- hydroxylated (101) surface of α-cristobalite SiO2, 4.9 OH nm⁻², all single silanols, reaction O-Cu(acac)* + H2 → O-CuH* + Hacac (co-reactant's ligand exchange; following O-H* + Cu(acac)2 → O-Cu(acac)* + Hacac; the grafted Cu is bonded to one O of the surface), lateral cell area of 1.63 nm²: r²SCAN+rVV10 Bader charge of reacting Cu (TS) 1.16 e